Calculated properties

Formula; Space group; System; Method; Result
SnTi2NbS8; C2, No. 5; Zr substituting for Ti (Zr_{Ti}) (site 1 of 2), substitution level 1/8; r2SCAN meta-GGA; DOS near E_F (about ±0.4 eV) 0.320 states/eV per atom
Mg2ZnN2; I4/mmm; -; PET-OMAD-S (machine-learned potential); formation energy -0.57 eV atom⁻¹